Calculated properties

gallium(III) nitride, defect pair of P on the N site and B on the Ga site, charge +1, spin 1/2, about Cs symmetry, nucleus: N with 1 B at 1.57 Å and 3 Ga at 2.02 to 2.05 Å, 2.83 Å from the atom with the most spin, mean of 2 alike by HSE (remark: this charge is never the stable one) => isotropic ¹⁴N hyperfine coupling a 10.7 MHz, axial ¹⁴N hyperfine coupling b (A∥ = a + 2b) 5.04 MHz, quadrupole coupling eQVzz/h of ¹⁴N -0.96 MHz, field-gradient asymmetry η 0.45, net spin on the atom (in its Voronoi cell) 0.096 electrons, net s spin on the atom (in its PAW sphere) 0.005 electrons
amorphous Si3N4 with 4.3 NH2 and 4.3 NH per nm², etch step (*N)SiF3 + HCl(g) → *NH + SiClF3(g) (HCl breaking the last Si-N back bond; once the site has reacted with 2 HF), at the Si that starts bonded to F at 1.57, F at 1.58, F at 1.59 and N at 1.68 Å, whose 1.68 Å bond breaks, 1.16 nm² cell by transition-state theory on RPBE//r2SCAN+rVV10 (remark: r2SCAN+rVV10 missed its lab check on barriers; a higher saddle may lie on the way; a proton is already shared or passed in the adsorbed state; its edge-sharing tetrahedra may be unusually reactive; one patch of a glass that a learned potential made; one site of one small amorphous model; the reference surface relaxed to a lower form; the surface is metastable, as it has a lower form) => log10 of the rate constant of crossing the barrier in s⁻¹ (from the adsorbed state, 25 °C) -39.3, log10 of the rate constant of crossing the barrier in s⁻¹ (from the adsorbed state, 250 °C) -17.0, log10 of the rate constant of crossing the barrier in s⁻¹ (from the adsorbed state, 600 °C) -4.9
otherwise clean InP(111)A-2×2, reaction H* → H(g) (desorption of a radical) at a surface In atom, one P neighbor left uncapped, A<sub>cell</sub> = 1.80 nm² by r2SCAN+rVV10 => length of the In-H bond before it breaks 1.74 Å
amorphous phase of In-Ga-Zn-O with 2:3:1 cation stoichiometry, In atom (bonded to 6 O; 3.57 Å from the defect) at interstitial H (charge -1; as H on metal; nearest metals Ga at 1.5 Å, Ga at 2.5 Å, Ga at 2.7 Å, In at 2.9 Å and In at 3.2 Å) by r²SCAN (remark: such values missed their lab check, which had only other elements; a learned potential made the glass; usually not the lowest form at this charge) => quadrupole coupling C_Q of ¹¹⁵In -137 MHz, field-gradient asymmetry η 0.73
O-deficient site (V_O) with added S close to the a-Al<sub>2</sub>O<sub>3</sub>/a-InGaZnO<sub>4</sub> interface, 5.1 Å from interface 1 on the amorphous Al<sub>2</sub>O<sub>3</sub> side by HISS (remark: one site in one model; a nearby site is lower; a lower state of another sort isn't counted; a lower structure may be missing; the passivant doesn't stay bonded at the defect; the defect moves or rebonds away from this site; an unsure charge correction; not checked against measurements) => binding energy (positive if bound) relative to a free S atom (Fermi level at the VBM of amorphous InGaZnO4) 9.68 eV
Al<sub>2</sub>SbAs (P-4m2), Pd in an interstitial position, atomically ordered alloy by r2SCAN+rVV10 with HSE06 band edges (remark: a lower state may be missing) => zero phonon line (electron capture at charge +1) 0.95 eV
gas-phase addition pathway from MoOCl<sub>3</sub> + N<sub>2</sub>H<sub>4</sub> to Mo(NH<sub>2</sub>NH)(OH)Cl<sub>3</sub> by transition-state theory with Eckart tunneling on CCSD(T)//ωB97X-D3(BJ) (remark: not checked against measurements; may be far slower at low pressure; the pair may be trapped as a complex; its basis overbinds saddles with such heavy atoms, so the barrier is probably too low) => log10 of the rate constant in cm³ molecule⁻¹ s⁻¹ (100 °C, high-pressure limit) -21.6, log10 of the rate constant in cm³ molecule⁻¹ s⁻¹ (200 °C, high-pressure limit) -20.5, log10 of the rate constant in cm³ molecule⁻¹ s⁻¹ (300 °C, high-pressure limit) -19.7, log10 of the rate constant in cm³ molecule⁻¹ s⁻¹ (400 °C, high-pressure limit) -19.0
Ru(0001)-(2×2) with 0.25 ML of O in hcp sites, C atom (in C6H18HfN3; bonded to 3 H and N; one of 6 alike) of the adsorbed product of the step Hf(NMe2)4 → Hf(NMe2)3* + NMe2*, adsorption density 0.99 nm⁻² by RPBE ΔSCF on r2SCAN+rVV10 geometries (remark: not checked against measurements; the product may have lower forms) => core-level C 1s binding-energy shift (relative to C bonded to 3 H and N in gaseous Hf(NMe2)4, a mean over 8 such atoms, after adding the adsorbate-free surface's work function) -0.62 eV